Simulation summary

Q: What does PET-MAD-S 1.6 (machine-learned potential) give for Ga2In5P5As2 in R3m (+1.5% (0001) biaxial strain, out-of-plane dimension fixed)?
A: The lowest optical phonon at the zone centre (negative if imaginary) is 30.49 cm⁻¹.